DFT results

## vanadium rhodium boride (V3RhB4) [Pmmm]
PBE results
E_f: -0.70 eV per atom

## cobalt ferrite (CoFe2O4) [P4122]
HSE06 results
E_f: -1.72 eV per atom
experiment: CoFe2O4 (Fd-3m): formation enthalpy -1087.8 kJ/mol